Calculated properties

In on As's site in As2Se3 (space group C2/m) (on the 4i site with 6 Se neighbours at a mean 2.68 Å) was studied in DD-RSH-CAM (remark: this charge state isn't settled), where its distance from the In atom to its nearest neighbour, Se (charge 0) equals 2.69 Å, its displacement of the In atom from the lattice site (charge 0) equals 0.05 Å, its distance from the In atom to its nearest neighbour, Se (charge -2) equals 2.72 Å and its displacement of the In atom from the lattice site (charge -2) equals 0.21 Å.